Computed values

cubic rhodium aluminide (Pm-3m, No. 221), Sc diffusing by the vacancy mechanism, on Rh's site, paired with a vacancy of Rh | r2SCAN | QTAIM (Bader) net atomic charge of Sc at the saddle point 1.34 e | magnetic moment of Sc at the transition state 0 Bohr magnetons | transition-state relaxation volume 11.8 Å3 | closest Sc-Al contact in the saddle-point configuration 2.64 Å | closest Sc-Rh contact in the saddle-point configuration 2.83 Å